First-principles data

CH2CNC adsorbed on Al-terminated RuAl(100) / rev-vdW-DF2 (remark: this method missed its lab check) / E_form (ref. CH4(g), NH3(g), H2(g)): 5.30 eV
180-degree domain wall lying in (010) in ferroelectric Pca21 HfO2, with the tetragonal pattern kept and the polar layers shifted by half a cell, at +1% biaxial strain across the polar axis / r2SCAN meta-GGA (remark: not checked against measurements) / domain wall formation energy (DWE): 329.3 mJ/m² / rigid-wall hopping barrier for one step, O staying in its cation tetrahedron: 20.1 mJ/m² / polarization change across the domain wall, O staying in its cation tetrahedron: 96.6 μC cm⁻²
P21/c Hf0.5Zr0.5O2 with 12.5% of the cations replaced by Lu and 12.5% by Nb, stress-free, one quasi-random Hf12Zr12Lu4Nb4O64 cell / r²SCAN+rVV10 (remark: not checked against measurements) / B_VRH: 164 GPa / shear modulus G (VRH): 93 GPa
amorphous phase of In-Ga-Zn-O with 2:1:1 cation stoichiometry, O atom (bonded to 1 In, 2 Ga and 1 Zn; 3.65 Å from the defect) at interstitial H (charge -1; as a hydroxyl; nearest metals Ga at 2.4 Å, Ga at 2.7 Å, In at 2.7 Å, Ga at 2.8 Å and Ga at 3.1 Å) / HSE06 on r²SCAN geometries (remark: such values missed their lab check; a learned potential made the glass; the structure isn't a minimum in HSE06; it may ionize in a larger cell; metals trap two of the electrons, and in HSE06 such forms are almost never as stable as charge +1) / ¹⁷O NMR quadrupolar coupling parameter C_Q: -2.00 MHz
tantalum monocarbide in Fm-3m, cubic, randomly distributed substitutional O on C sites, 2.9 per 100 lattice sites, or 6% of the C sites, atoms at rest, averaged over directions / LDA + Kubo-Greenwood on PBEsol geometries (remark: not checked against measurements) / ρ_res: 29.9 μΩ-cm / ρ_res/c (c = defect concentration): 10 μΩ cm per % of sites
silicon, substitutional indium atom paired with oxygen in an interstitial position (In_Si–O_i), charge 0, Cs symmetry, local vibrational mode: the 2nd highest of 2, mostly of atoms other than the defect's O / r2SCAN meta-GGA / kinetic energy fraction of the mode localized on a Si neighbor at 1.63 Å from the defect O: 0.49 / kinetic energy fraction of the mode localized on a Si neighbor at 1.62 Å from the defect O: 0.42 / fraction of the mode's kinetic energy localized on the defect's O atom: 0.06
MeSO3H adsorbed on 4H-SiC(0001), with one OH on each top Si atom, coverage 1.02 per nm², intact / r²SCAN+rVV10 (remark: an idealized termination) / surface deformation energy: 0.19 eV / energy cost of distorting the adsorbate from its free geometry to its adsorbed geometry: 0.08 eV / interaction energy of the strained adsorbate and surface in the distortion/interaction analysis: -1.07 eV / dispersion component of the adsorption energy from the nonlocal correlation functional: -0.26 eV
H2 adsorbed on the Mo (110) facet / r²SCAN+rVV10//rev-vdW-DF2 (remark: the same calculation in rev-vdW-DF2 missed its lab check) / surface binding energy of the adsorbate, E_b (negative if bound): -0.49 eV
bare Ru(0001), reaction Ru(EtCp)(NC4H4) → C11H12NRu* + H* (by C-H scission; Ru(EtCp)(NC4H4) = (ethylcyclopentadienyl)(pyrrolyl)ruthenium), 1.01 nm² cell / r²SCAN+rVV10 (remark: this method missed its lab check on barriers; crowded by its periodic images) / TS energy relative to separated reactants: -3.45 eV
nickel monosilicide in Pnma, orthorhombic, substrate-free layer, 3 nm thick, parallel to the (010) plane, 18 atomic layers, 300 K, current along [100] / RPBE on rescaled r²SCAN geometries (remark: not checked against measurements) / G_ball/W (ΔE_F = -0.2 eV): 20.4 G₀/nm / G_ball/W (ΔE_F = -0.1 eV): 21.0 G₀/nm / G_ball/W (ΔE_F = +0.1 eV): 23.6 G₀/nm / G_ball/W (ΔE_F = +0.2 eV): 24.3 G₀/nm
α-AlF3(11-20) surface, ligand transfer F* + TiCl4 → Cl* + TiFCl3, which hands Cl to a top Al atom (originally bonded to 5 F), 1.39 nm² cell / ωB97M-V//r²SCAN+rVV10 (remark: not checked against measurements) / ΔE_rxn (separated reactants → separated products): 0.00 eV / energy of the adsorbed product state with respect to the separated reactants: -1.64 eV / product desorption energy: 1.64 eV
copper dialuminide in I4/mcm, tetragonal, free-standing [001] nanowire (d = 0.96 nm), 24 atoms per repeat, as Al16Cu8, 300 K, current along the wire / RPBE on rescaled r²SCAN geometries (remark: not checked against measurements; partly reconstructed from the ideal cut; very sensitive to the Fermi level) / Sharvin conductance: 5.37 G₀ / area-specific ballistic conductance G_bal/A: 0.556 ×10¹⁵ S/m² / Sharvin conductance per unit area relative to the bulk value: 0.493 / σ/σ_bulk in the constant relaxation time approximation with τ = τ_bulk: 0.251
aluminum at the coincidence-lattice interface of molybdenum (110) with the nitrogen-terminated (111) face of TiN, one solute atom per 0.98 nm², matched at 14:13 surface cells, rotated by 0.8°, TiN strained by 0.2% and -2.7% / r2SCAN meta-GGA (remark: not checked against measurements; an idealized interface, with no sites tried inside the TiN; the fracture surfaces are metastable) / solute segregation energy to the free TiN fracture surface relative to a substitutional site in bulk Mo (negative if bound): -1.71 eV
(101) face of alpha-cristobalite SiO2 with 2.4 O-bound trimethylsilyl groups and 2.4 OH groups per square nanometre, C atom (in C5H8O2; bonded to 2 C and O) of reacted acetylacetone (enol) (turned into C6H11O2 (with CH3 from the slab, on Si)), coverage 0.61 per nm² / r²SCAN ΔSCF on r²SCAN+rVV10 geometries (remark: not checked against measurements; one of several forms of this termination; other products may be lower) / C 1s core-level binding energy shift ΔE_B referenced to C bonded to O and 2 C in the free Hacac molecule (1.25, 1.43 and 1.50 Å from its heavy neighbors): -2.16 eV / initial-state part of the C 1s shift (relative to C bonded to O and 2 C in gaseous Hacac, 1.25, 1.43 and 1.50 Å from its heavy neighbours): -1.13 eV / final-state (screening) part of the C 1s shift (relative to C bonded to O and 2 C in gaseous Hacac, 1.25, 1.43 and 1.50 Å from its heavy neighbours): -1.03 eV
bare α-Al2O3(0001) slab, band of the Al-N stretch of N bonded to Al and two C (mixed with the motion of the slab's own bonds; one mode per cell) at the reacting site after the step SiMe3(NMe2) → SiMe3* + NMe2*, 1.4 nm² cell / r²SCAN+rVV10 (remark: not checked against measurements; the product may have lower forms) / infrared intensity per cell for polarization perpendicular to the surface: 9.9 km/mol
gaseous Mo(HCOO)Cp(CO)2 / ωB97X-D3(BJ) / electric dipole moment: 3.62 D
amorphous phase of In-Ga-Zn-O with 1:3:6 cation stoichiometry, O atom (bonded to 1 In, 1 Ga and 1 Zn; 1.61 Å from the defect) at interstitial H (charge +1; as a hydroxyl; nearest metals Ga at 2.4 Å, In at 2.6 Å, In at 2.6 Å, Zn at 2.7 Å and Zn at 2.9 Å) / HSE06 on r²SCAN geometries (remark: such values missed their lab check; a learned potential made the glass) / ¹⁷O NMR quadrupolar coupling parameter C_Q: -5.04 MHz
TiReSi in P-62m, r2SCAN structure / LAK + Boltzmann transport with a constant mean free path (remark: not checked against measurements) / orbital magnetoresistance with the field perpendicular to the current (three-axis average, field × mean free path = 100 T nm): 0.90 % / orbital magnetoresistance with the field perpendicular to the current (three-axis average, field × mean free path = 1000 T nm): 36 % / orbital Δρ_∥/ρ_0 averaged over three axes at Bℓ = 100 T·nm: 0.57 % / orbital Δρ_∥/ρ_0 averaged over three axes at Bℓ = 1000 T·nm: 15 %
wz-Al0.75Sc0.25N:Mg,Si with 4.17% Mg and 4.17% Si as percentages of all cation sites, stress-free, one quasi-random Al32Sc12Si2Mg2N48 cell / HSE06 hybrid DFT (remark: this method missed its lab check) / calculated energy gap (counting any defect levels): 4.46 eV
underdense amorphous InGaZnO4 of density 5.53 g/cm³, Ga atom (bonded to 4 O; 2.42 Å from the defect) at interstitial H (charge -1; as a hydroxyl; nearest metals Ga at 2.4 Å, Zn at 2.5 Å, In at 3.1 Å, Ga at 3.4 Å and Zn at 3.6 Å) / r2SCAN meta-GGA (remark: not checked against measurements; a learned potential made the glass; metals trap two of the electrons, and in HSE06 such forms are almost never as stable as charge +1; includes a lasting rearrangement of the glass; without the cell's charged background, about 0.2 eV higher per unit of positive charge; with the core hole its sign may differ) / initial-state Ga 1s core-level binding energy shift relative to the Ga average in the defect-free film: 0.28 eV / defect-induced initial-state shift in the Ga 1s binding energy of the same atom: 0.35 eV
volume diffusion of copper in its own lattice / r²SCAN+rVV10 (remark: the same calculation in r2SCAN missed its lab check) / E_a (diffusion, incl. any defect formation): 2.09 eV
aluminum nitride, oxygen substitutional on nitrogen paired with hydrogen in an interstitial position (O_N–H_i), charge +1, spin 1/2, about Cs symmetry / PBEsol on HSE06 geometries (remark: this charge is never the stable one) / summed spin population Σρ(Al): 0.10 electrons / summed spin population Σρ(H): 0.47 electrons / summed spin population Σρ(N): 0.40 electrons / summed spin population Σρ(O): 0.03 electrons
the aqueous cleavage of the Si-N bond of Si(OH)3-NH2 (a cluster model of silicon nitride) by H2SO4, 3 further explicit waters, etchant at 1 mol/L, its parts already together, associative path / ωB97M-V/SMD//B3LYP-D4 (remark: this method missed its lab check; ωB97M-V's Si-N barriers are far below those from measured etch rates) / gas-phase electronic contribution to the activation free energy at 25 °C: -2.5 kJ mol⁻¹ / implicit-solvent correction to the activation free energy at 25 °C: 52.5 kJ mol⁻¹ / ΔZPE‡ at 25 °C: -16.8 kJ mol⁻¹ / thermal enthalpy part of the Gibbs energy barrier at 25 °C: 5.3 kJ mol⁻¹ / ΔG‡ − ΔH‡ at 25 °C (entropic term, −TΔS‡): -11.7 kJ mol⁻¹
the reaction Al(CH3)F2* → Al(CH3)F* + F* on Al-terminated Al3Ti(110) / harmonic transition-state theory on rev-vdW-DF2 (remark: this method missed its lab check on barriers) / log10(k_f/s⁻¹) at 200 °C: 6.9 / log10(k_f/s⁻¹) at 300 °C: 7.9 / log10(k_f/s⁻¹) at 400 °C: 8.7 / lg(k_rev/s⁻¹) at 300 °C, site-normalised, unit coverages: 11.7 / log10 of the reactive sticking coefficient at 300 °C: 0.0